Calculated properties

a Ga dangling bond (backed by three N) near the interface of SiO2 on the polar faces of GaN, 0.7 Å into the GaN from interface 1, the Ga face, (0001), of GaN against SiO2, total charge 0, reaction: Ga• + NH3 → Ga-NH2 + H; HISS (remark: one path at one site in one model; the dangling bond's spin starts on another atom; the released atom ends up bonded, not free; not checked against measurements); E_IS relative to neutral DB + NH3(g) -0.92 eV; transition-state energy, E_TS, with the bare neutral dangling bond and NH3 in the gas phase as the energy zero 0.46 eV; energy of the final state with respect to the neutral dangling bond plus free NH3 0.39 eV
a Si dangling bond (backed by two C and one N) near the interface of nitrided SiO2 on 4H-SiC(11-20), 0.6 Å into the 4H-SiC from interface 1, total charge 0, reaction: Si• + NH3 → Si-NH2 + H; r2SCAN+rVV10 (remark: one path at one site in one model; the bonds that change differ from those named; not checked against measurements); E_IS relative to neutral DB + NH3(g) -0.90 eV; transition-state energy, E_TS, with the bare neutral dangling bond and NH3 in the gas phase as the energy zero 0.31 eV; energy of the final state with respect to the neutral dangling bond plus free NH3 0.08 eV
SiO2 on Si(110), Si dangling bond (backed by three Si, a centre of the Pb family) near the interface, 0.9 Å into the Si from interface 1, total charge 0, reaction: Si• + NH3 → Si-NH2 + H; RPBE (remark: one path at one site in one model; the released atom ends up bonded, not free; an end point may not be fully relaxed; the path dips below its start; not checked against measurements); E_IS relative to neutral DB + NH3(g) 0.96 eV
As DB (AsGaIn back-bonded) near Al2O3/In0.5Ga0.5As(001) with As termination, 1.4 Å into the In0.5Ga0.5As from interface 2, the lower As-terminated (001) face of In0.5Ga0.5As against Al2O3, total charge 0, reaction: As• + NH3 → As-NH2 + H; r2SCAN (remark: one path at one site in one model; the bonds that change differ from those named; the released atom ends up bonded, not free; not checked against measurements); E_IS relative to neutral DB + NH3(g) -0.96 eV; transition-state energy, E_TS, with the bare neutral dangling bond and NH3 in the gas phase as the energy zero -0.05 eV